Simulation summary

Crystal, Space group, Case, Functional, Net spin on the atom (in its Voronoi cell) [electrons]
diamond cubic Si, Fd-3m, "Nb on Si's site, charge 0, spin 1/2, about D2d symmetry, nucleus: Si with 4 Si at 2.35 to 2.36 Å, 7.7 Å from the atom with the most spin, mean of 8 alike", DD-PBE0 on HSE06 geometries, 0.001